- α-aluminium oxide, Ge replacing Al (Ge_Al), charge 0, spin 1/2, about C3 symmetry, nucleus: Al with 6 O at 1.84 to 1.98 Å, 2.85 Å from the atom with the most spin, mean of 3 alike: HSE06 (remark: this charge is never the stable one; the isotropic part lacks core polarization) principal ²⁷Al hyperfine coupling of smallest magnitude -3.40 MHz, principal ²⁷Al hyperfine coupling of second-largest magnitude -4.65 MHz, largest-magnitude principal component of A(²⁷Al) -4.90 MHz
- wurtzite aluminum nitride (space group P63mc, no. 186), interstitial H (H_i), charge 0, spin 1/2, about C3v symmetry, nucleus: Al with 4 N at 1.89 Å, 3.8 Å from the atom with the most spin, mean of 3 alike: HSE06 (remark: this charge is never the stable one; the isotropic part lacks core polarization) principal ²⁷Al hyperfine coupling of smallest magnitude 2.28 MHz, principal ²⁷Al hyperfine coupling of second-largest magnitude 2.56 MHz, largest-magnitude principal component of A(²⁷Al) 4.18 MHz